Q: What does PBE+D3(BJ) give for Pt2TiSeTe5 (#156) (on the lattice of HfPt2SeTe5)?
A: The density of states within about 0.2 eV of the Fermi level is 0.429 states/eV per atom, the spin polarisation near the Fermi level is 53.95 % and the largest spin moment on one atom is 0.368 μB.

Task: estimate the GGA-PBE result for ZrNbCSi (R3m).
Answer: density of states within about 0.2 eV of the Fermi level 0.707 states/eV per atom and mean Fermi velocity 3.409 10⁵ m/s

Task: estimate the GGA-PBEsol result for V2Si (#194).
Answer: density of states within about 0.2 eV of the Fermi level 1.122 states/eV per atom

Task: estimate the LDA+SOC result for PtTaSe2Te2 (#10).
Answer: density of states within about 0.2 eV of the Fermi level 0.667 states/eV per atom

Q: What does GGA-PBEsol give for Ti5C2N3 (#12) (+1.5% biaxial strain in the (001) plane)?
A: The density of states within about 0.2 eV of the Fermi level is 0.347 states/eV per atom, the energy relative to the unstrained cell is 7.775 meV/atom and the mean in-plane stress, positive in tension is 9.194 GPa.

Task: estimate the DFT-LDA result for NbAs (niobium arsenide) (#225).
Answer: density of states within about 0.2 eV of the Fermi level 0.844 states/eV per atom and mean Fermi velocity 5.533 10⁵ m/s

Task: estimate the rev-vdW-DF2 result for Cd3SnS4 (#6) (on the lattice of SnGe3S4).
Answer: density of states within about 0.2 eV of the Fermi level 0.098 states/eV per atom

Task: estimate the AM05 result for Cu2ClF (#123).
Answer: density of states within about 0.2 eV of the Fermi level 0.167 states/eV per atom and mean Fermi velocity 1.837 10⁵ m/s

Q: What does GGA-PBE give for NbTi3Si2Ge2 (#47)?
A: The density of states within about 0.2 eV of the Fermi level is 0.612 states/eV per atom.

Q: What does GGA-PBEsol give for Ta2ZrC3 (#164)?
A: The density of states within about 0.2 eV of the Fermi level is 0.287 states/eV per atom.

Task: estimate the r2SCAN+rVV10 result for CuPbCs2Br6 (#225) (remark: doubtful).
Answer: density of states within about 0.2 eV of the Fermi level 0.225 states/eV per atom

Q: What does GGA-PBE give for a 2D form of NbS2 (niobium disulphide)?
A: The density of states within about 0.2 eV of the Fermi level is 0.592 states/eV per atom and the mean in-plane Young's modulus of the sheet is 84.38 N/m.

Task: estimate the DFT-LDA result for HfWS2Te2 (#187) (-0.5% biaxial strain in the (0001) plane).
Answer: density of states within about 0.2 eV of the Fermi level 0.407 states/eV per atom

Task: estimate the DFT-LDA result for CoMnNbSc (#99) (remark: doubtful).
Answer: density of states within about 0.2 eV of the Fermi level 0.446 states/eV per atom

Task: estimate the r2SCAN meta-GGA result for FeBiBr (Pmn21) (on the lattice of FeBiI).
Answer: density of states within about 0.2 eV of the Fermi level 0.633 states/eV per atom, spin polarisation near the Fermi level -30.85 % and largest spin moment on one atom 2.683 μB

Q: What does r2SCAN meta-GGA give for MoTiN (#119)?
A: The density of states within about 0.2 eV of the Fermi level is 0.466 states/eV per atom.